Simulation summary

Pt2PdCa2 [Immm] / r2SCAN meta-GGA / density ρ: 9.19 g cm⁻³ / signed distance to the hull of all other phases (positive above): 3 meV per atom / cohesive energy: 4.84 eV/atom / D(EF): 0.36 per eV per atom
CeBaN2 [P63/mmc], (10-10) surface plane / r2SCAN meta-GGA / valence band maximum below the vacuum level: 2.04 eV
Be3Co [I4/mmm] / r2SCAN meta-GGA / density ρ: 4.29 g cm⁻³ / signed distance to the hull of all other phases (positive above): -42 meV per atom / cohesive energy: 4.25 eV/atom / D(EF): 0.10 per eV per atom
Tb2O2Se [P-3m1] / r2SCAN+rVV10 / bulk modulus B: 125 GPa
CdSiP2 chalcopyrite / PBEsol, with HSE06's band energies / electron weighted mobility μw (mobility × DOS mass^(3/2)): 120 cm² V⁻¹ s⁻¹ / p-type weighted mobility μp(md*/m0)^(3/2): 92 cm² V⁻¹ s⁻¹ / ab-plane hole mobility μh for tetragonal, trigonal or hexagonal symmetry: 270 cm² V⁻¹ s⁻¹ / electron mobility along the c axis of a tetragonal, trigonal or hexagonal crystal: 380 cm² V⁻¹ s⁻¹ / μ_amb: 420.2 cm² V⁻¹ s⁻¹
RuBi3O7 [C2221] / r2SCAN meta-GGA / inverse absorption coefficient α⁻¹ at 30.4 nm from time-dependent density functional theory: 14.5 nm / inverse absorption coefficient α⁻¹ at 58.4 nm from time-dependent density functional theory: 11.5 nm / reflectance at a wavelength of 30.4 nm from time-dependent density functional theory: 0.75 % / reflectance at a wavelength of 58.4 nm from time-dependent density functional theory: 7.2 %
WIn6O12 [R-3] / r2SCAN meta-GGA / net spin moment: 0.00 μB/atom
Sr4MnAs4 [P42/nmc] / r2SCAN meta-GGA / shear modulus G: 24 GPa / modulus of elasticity in tension: 61 GPa
Sc5GeS4 [I4/m], (310) surface plane / r2SCAN meta-GGA / surface formation energy: 0.68 J m⁻²
BaZn2P2O8 [P21/c] / HSE06 hybrid DFT / computed lowest direct bandgap: 6.06 eV / density ρ: 3.91 g cm⁻³ / signed distance to the hull of all other phases (positive above): -46 meV per atom
NiFeAs4 [P2/m] / r2SCAN meta-GGA / E_form: -0.22 eV/atom
In6Ni4La [I-42m] / r2SCAN meta-GGA / V/N: 19.6 Å3/atom
Ag2GeTeS2 [Cmc21] / HSE06+D3 / frequency of the highest optical mode at Γ calculated with the HSE06 hybrid functional, neglecting LO–TO splitting: 427 cm-1 / HSE06-calculated ratio of the strongest infrared line's strength to the summed strength of all lines: 29 % / IR intensity of the strongest mode (HSE06): 342 km/mol per formula unit / ΣI_IR/V (all modes, HSE06): 8.19 km/mol per Å³ / wavenumber of the most intense infrared band calculated with HSE06: 427 cm-1
chalcopyrite GaAgTe2, (101) surface plane / r2SCAN+rVV10 / surface formation energy: 0.44 J m⁻²
CuRu4Ta3 [Im-3m] / r2SCAN meta-GGA / E_form: -0.34 eV/atom
NaSH [P21/m] / r2SCAN meta-GGA / net spin moment: 0.00 μB/atom
Ni4ZnO5 [C2/m] / r2SCAN meta-GGA / V/N: 9.2 Å3/atom
AlMnBiO5 [Pbam] / r2SCAN+U (remark: without scattering by spins) / r2SCAN+U phonon thermal conductivity in the a direction at 300 K from Boltzmann transport theory: 4.95 W/mK / lattice thermal conductivity along the b axis at 300 K (BTE, r2SCAN+U): 4.80 W/mK / phonon thermal conductivity in the c direction at 300 K from the BTE with r2SCAN+U force constants: 4.68 W/mK / r2SCAN+U Boltzmann-transport lattice thermal conductivity κl along the highest-κ direction at 300 K: 4.95 W/mK / r2SCAN+U BTE mean phonon thermal conductivity at 300 K neglecting phonon-isotope scattering: 4.83 W/mK
CdHgPCl [Pmma] / r2SCAN+rVV10 / bulk modulus B: 32 GPa
Sn3AuPd5 [P63/mcm] / r2SCAN meta-GGA / V/N: 17.2 Å3/atom
Bi2CoHf6 [P-62m] / r2SCAN meta-GGA / shear modulus G: 67 GPa / modulus of elasticity in tension: 169 GPa
Al2WV3C2 [P3m1] / r2SCAN meta-GGA / lowest principal value of ρe-ph at 300 K from the r2SCAN functional: 14.69 μΩ·cm
CuMoTi2 [Fm-3m] / r2SCAN meta-GGA / density ρ: 7.12 g cm⁻³ / signed distance to the hull of all other phases (positive above): 23 meV per atom / cohesive energy: 4.84 eV/atom / D(EF): 0.77 per eV per atom
SnLaF7 [P21/c] / r2SCAN meta-GGA / E_form: -3.52 eV/atom